Computed values

Crystal & Symmetry & System & Theory & Remark & Result & measured \\
\hline
wurtzite ZnTe & P63mc & +2% uniaxial strain along [11-20] & DFT-PBEsol & - & hole effective mass (harmonic mean over directions) 0.232 m_0; strain energy 1.977 meV atom⁻¹; uniaxial stress (tension positive) 1.254 GPa & unstrained ZnTe (F-43m): hole mass 0.68 m_e \\
C26H16O2 & P21/c & +1% biaxial strain in the (010) plane & r2SCAN+D3(BJ) & - & hole effective mass (harmonic mean over directions) 1.982 m_0 & - \\
orthorhombic zirconium oxide & #29 & applied [010]–[100] shear of +3% & mBJ & - & hole effective mass (harmonic mean over directions) 2.165 m_0 & - \\
trigonal Sr$_{3}$Y$_{2}$MoO$_{9}$ & #164 & constrained to the Ba$_{3}$Y$_{2}$MoO$_{9}$ lattice & r2SCAN-L & - & hole effective mass (harmonic mean over directions) 1.446 m_0 & - \\
moganite (SiO2) & C2/c & -1.5% uniaxial strain along [100] & DFT-PBEsol & - & hole effective mass (harmonic mean over directions) 2.968 m_0; strain energy 0.892 meV atom⁻¹; uniaxial stress (tension positive) -1.077 GPa & - \\
SrCu2O2 & I41/amd & -1% biaxial strain in the (100) plane & DFT-r2SCAN & - & hole effective mass (harmonic mean over directions) 0.786 m_0; strain energy 1.930 meV atom⁻¹; average in-plane normal stress (+ tensile, − compressive) -1.914 GPa & - \\
rhombohedral TlGaF$_{6}$ & #148 & +1.5% (0001) biaxial strain & GLLB-SC & doubtful & hole effective mass (harmonic mean over directions) 2.324 m_0 & - \\
monoclinic MgMn$_{2}$Hg$_{2}$Te$_{5}$ & #8 & - & WC & - & hole effective mass (harmonic mean over directions) 0.141 m_0; maximum site-projected spin moment 4.505 Bohr magnetons & - \\